| Formula | Symmetry | Case | Method | Mean radial shift ⟨Δr⟩ of the defect's first neighbours (negative if inward) [Å] | Maximum displacement of a host atom from its unrelaxed position [Å] |
|---|---|---|---|---|---|
| monoclinic TaW₃Si₈ | C2/m, #12 | neutral Si-site vacancy (site 2 of 4), 36-atom cell | GGA-PBE | 0.001 | 0.088 |
| hexagonal chromium disilicide | - | neutral Si-site vacancy, 27-atom cell | GGA-PBE | -0.045 | 0.201 |